Compound & Space group & Method & Reflectance at a wavelength of 450 nm [%] & Reflectance at a wavelength of 550 nm [%] & Reflectance at a wavelength of 633 nm [%] & Reflectance at a wavelength of 650 nm [%] \\
\hline
LaPd4Sn12 & Im-3, #204 & r²SCAN & 66 & 67 & 65 & 65 \\
Fe2Pt3Cu & P4/mmm, #123 & r²SCAN & 61 & 61 & 62 & 62 \\
MgAgGa4 & P2/m, #10 & r²SCAN & 84 & 82 & 81 & 81 \\
MgAg4Zn3 & P4/mmm, #123 & r²SCAN & 59 & 56 & 80 & 86 \\
LaMgGeH & P4/nmm, #129 & r²SCAN & 56 & 52 & 51 & 51 \\
TiTaFeRu & F-43m & r²SCAN & 57 & 59 & 56 & 56 \\
Rh6Al5Si & Immm, #71 & r²SCAN & 40 & 43 & 48 & 49 \\
Ta2BSb & P6_3/mmc, #194 & r²SCAN & 43 & 47 & 56 & 57 \\
Sr2AuIn2 & C2/m, #12 & r²SCAN & 43 & 55 & 53 & 53 \\
Zr6ZnO & P-1 & r²SCAN & 55 & 55 & 57 & 57 \\
La2Au4InGa3 & P-4m2, #115 & r²SCAN & 43 & 57 & 59 & 59 \\
Pt2ZnAl & I4/mmm, #139 & r²SCAN & 43 & 49 & 58 & 59 \\
As2Se3 & P-31c & r²SCAN+rVV10 & 59 & 60 & 56 & 55 \\
D023 MnPd3 & I4/mmm, #139 & r²SCAN & 57 & 58 & 59 & 60 \\
CaAgGa & C2/m, #12 & r²SCAN & 58 & 62 & 67 & 66 \\
Hf5P6 & C2/m, #12 & r²SCAN & 38 & 36 & 38 & 39 \\